Simulation summary

With r2SCAN+rVV10, we obtain for the reaction O-H* + GeCl4 → O-GeCl3* + HCl (first ligand exchange) on hydroxylated α-cristobalite SiO2(101) (single silanols, 4.9 OH/nm²) (1.63 nm² surface cell) a ZPE(TS) − ZPE(adsorbed reactants) of -0.01 eV, a ΔZPE (separated reactants → transition state) of 0.00 eV, a ZPE correction to the pre-reaction adsorption energy of 0.01 eV and a zero-point vibrational energy (ZPVE) correction to the energy of reaction, from separated reactants to separated products of -0.12 eV.
With r2SCAN-D4//ωB97X-D3(BJ), we obtain for gaseous Ni(O2CH)2 (name: bis(formato)nickel) (remark: not checked against measurements; a ground state's spin is unsure) an IP_vert of 10.07 eV, an adiabatic ionization energy (AIE) of 9.12 eV, an electron affinity at the fixed neutral geometry of 1.02 eV and an electron affinity E(optimized neutral) − E(optimized anion) of 1.75 eV.